Computed values

Formula	Space group	Case	Theory	Computed energy band gap [eV]
MoW3	Fm-3m	+1% biaxial strain in the (001) plane	PBEsol	0.00